DFT-PBEsol run on YMoN3 [P21/m] finished: V/N = 15.1 Å³/atom